r2SCAN+rVV10 predicts that ordered In0.5Al0.5S in C2/m, no. 12 has a shortest Al–S distance of 2.25 Å and a shortest In–S distance of 2.88 Å.

r2SCAN with HSE06 band edges gives a sulfur vacancy in InPS4 in I-4, no. 82 (remark: further charges may be stable) a N_unpaired (q = +2) of 0.00, a N_unpaired (q = 0) of 0.00, a N_unpaired (q = -1) of 1 and a N_unpaired (q = -2) of 0.00.

r2SCAN with HSE06 band edges predicts that chromium replacing niobium in B-niobium pentoxide has a N_unpaired (q = +1) of 0.00, a N_unpaired (q = 0) of 1, a N_unpaired (q = -1) of 2 and a N_unpaired (q = -2) of 3.

r2SCAN with HSE06 band edges predicts that thulium replacing tin in ordered Sn0.5Ge0.5O2 in Cmmm, no. 65 (under the most favorable growth conditions for the defect) (remark: further charges may be stable) has a formation energy at the VBM for charge state 0 of 3.01 eV and a formation energy at the VBM for charge state -1 of 3.79 eV.